Simulation summary

We ran DFT (r2SCAN) on Ta2GeB in P63/mmc and found that its V/N is 14.7 Å³/atom.